DFT results

According to MS2, tetragonal Al2Sc4InN7 in I4mm, No. 107 has a theoretical bandgap of 0.4 eV.
At the PBEsol level, orthorhombic Ti2Ba3O7 in Fmm2, No. 42 (+2% (001) biaxial strain) shows an effective mass of electrons of 1.00 mₑ.
At the PBE0 level, zinc-blende GaSb in F-43m, No. 216 shows a theoretical bandgap of 0.9 eV. In experiments on GaSb (F-43m), the band gap is 0.67 eV (298 K).
At the WC level, hexagonal La2O3 (+1.5% biaxial strain parallel to (10-10), zero out-of-plane strain) (remark: doubtful) shows a harmonic mean of the directional hole effective masses of 1.645 mₑ.
According to PBE, hexagonal RuNbC in P-62m, No. 189 has a crystal density of 9.643 g cm⁻³, an average nearest-neighbor distance of 2.338 Å, a cell length a of 6.063 Å, a length of lattice vector c of 3.343 Å and a mean distance d_avg of the 11 nearest atoms from the Nb site of 2.612 Å.
At the r2SCAN level, cubic perovskite CsCdF3 in Pm-3m (+1.2% uniaxial strain along [001]) shows an effective mass of electrons of 0.42 mₑ.
At the HSE06 level, cubic CaSO4 in F-43m, No. 216 (uniaxial [111] strain of +2%) shows a theoretical bandgap of 6.5 eV.
According to LDA, rhombohedral MnCd4Se5 in R3m, No. 160 (pressure: 2 GPa) has a cell volume per atom of 26 Å3/atom.